First-principles data

r2SCAN+rVV10 run on a free-standing (11-20) film of 10 cation layers cut from wurtzite (P63mc) ZnO, with 1 H2O taken up on each face per 29 Å² cell (remark: not checked against measurements) finished: energy relative to the bulk wurtzite (P63mc) phase and free H2O at 0 K = 102.7 meV per cation
one-shot HSE06 on r2SCAN+rVV10 orbitals and geometries run on (11-20)-cut slab of B4 (wurtzite, P63mc) AlN with 10 cationic layers and vacuum on both sides, surface loading of 3 H2O for every 27 Å² of each face (remark: not checked against measurements) finished: energy relative to the bulk wurtzite (P63mc) phase and free H2O at 0 K = -352.5 meV per cation